DFT results

Calculations on AlPO4 (P21) with at 0 K, r²SCAN yield a largest component of the clamped Pockels tensor of 0.32 pm/V, a largest clamped electro-optic figure of merit n³r/ε with ε along the field of 0.26 pm/V and a constant-strain EO figure of merit n³r in the most favorable direction of 1.0 pm/V. Calculations on BeSiP2 (I-42d) with at 0 K, r²SCAN yield a largest component of the clamped Pockels tensor of 0.93 pm/V, a largest n³r at constant strain of 23.7 pm/V and a maximum clamped electro-optic figure of merit n³r/ε (ε along the field) of 2.41 pm/V. Calculations on monoclinic Sr3Ga2TiO8 (Pc) with at 0 K, r²SCAN yield a largest component of the clamped Pockels tensor of 19.89 pm/V, a constant-strain EO figure of merit n³r in the most favorable direction of 167.9 pm/V and a largest clamped electro-optic figure of merit n³r/ε with ε along the field of 4.80 pm/V. With at 0 K, r²SCAN+rVV10, we obtain for triclinic Hg2GaTe3I (P1) a largest component of the clamped Pockels tensor of 13.00 pm/V, a largest n³r at constant strain of 310.2 pm/V and a maximum clamped electro-optic figure of merit n³r/ε (ε along the field) of 25.36 pm/V. Calculations on monoclinic MoTeO5 (P21) with at 0 K, r²SCAN+rVV10 yield a largest component of the clamped Pockels tensor of 17.49 pm/V, a largest n³r at constant strain of 172.9 pm/V and a maximum clamped electro-optic figure of merit n³r/ε (ε along the field) of 12.00 pm/V. Calculations on monoclinic RbSeO2F (Cm) with at 0 K, r²SCAN yield a largest component of the clamped Pockels tensor of 17.99 pm/V, a constant-strain EO figure of merit n³r in the most favorable direction of 83.9 pm/V and a largest clamped electro-optic figure of merit n³r/ε with ε along the field of 8.44 pm/V. Calculations on AgAl5S8 (F-43m) with at 0 K, r²SCAN yield a largest component of the clamped Pockels tensor of 0.23 pm/V, a largest clamped electro-optic figure of merit n³r/ε with ε along the field of 0.30 pm/V and a constant-strain EO figure of merit n³r in the most favorable direction of 3.3 pm/V. With at 0 K, r²SCAN, we obtain for triclinic CsAu(OH)2 (P1) a largest component of the clamped Pockels tensor of 4.15 pm/V, a largest n³r at constant strain of 18.9 pm/V and a maximum clamped electro-optic figure of merit n³r/ε (ε along the field) of 3.55 pm/V. With at 0 K, r²SCAN+rVV10, we obtain for AgSbP2Se6 (R3) a largest component of the clamped Pockels tensor of 6.46 pm/V, a constant-strain EO figure of merit n³r in the most favorable direction of 194.5 pm/V and a largest clamped electro-optic figure of merit n³r/ε with ε along the field of 10.69 pm/V. Calculations on orthorhombic BaTiOF4 (Pca21) with at 0 K, r²SCAN yield a largest component of the clamped Pockels tensor of 30.58 pm/V, a constant-strain EO figure of merit n³r in the most favorable direction of 174.5 pm/V and a largest clamped electro-optic figure of merit n³r/ε with ε along the field of 13.16 pm/V. Calculations on BNH2 (R3m) with at 0 K, r²SCAN+rVV10 yield a largest component of the clamped Pockels tensor of 2.70 pm/V, a largest n³r at constant strain of 16.6 pm/V and a maximum clamped electro-optic figure of merit n³r/ε (ε along the field) of 4.57 pm/V. Calculations on SrSb2O2(CO3)2 (Ccc2) with at 0 K, PBEsol yield a largest component of the clamped Pockels tensor of 12.89 pm/V, a largest n³r at constant strain of 107.0 pm/V and a largest clamped electro-optic figure of merit n³r/ε with ε along the field of 7.84 pm/V. Calculations on RbAu(IO3)4 (C2) with at 0 K, r²SCAN yield a largest component of the clamped Pockels tensor of 9.05 pm/V, a largest n³r at constant strain of 67.7 pm/V and a maximum clamped electro-optic figure of merit n³r/ε (ε along the field) of 8.11 pm/V. Calculations on Ag2ZnSnS4 (I-4) with at 0 K, r²SCAN yield a largest component of the clamped Pockels tensor of 4.77 pm/V, a largest n³r at constant strain of 84.2 pm/V and a maximum clamped electro-optic figure of merit n³r/ε (ε along the field) of 8.75 pm/V. With at 0 K, r²SCAN, we obtain for RbSb(CO3)F2 (P1) a largest component of the clamped Pockels tensor of 16.61 pm/V, a constant-strain EO figure of merit n³r in the most favorable direction of 77.5 pm/V and a largest clamped electro-optic figure of merit n³r/ε with ε along the field of 7.19 pm/V. With at 0 K, the Pockels tensor, we obtain for orthorhombic NaMgH3 (Pnma) a largest component of the clamped Pockels tensor of 0.00 pm/V, a largest clamped electro-optic figure of merit n³r/ε with ε along the field of 0.00 pm/V and a constant-strain EO figure of merit n³r in the most favorable direction of 0.0 pm/V.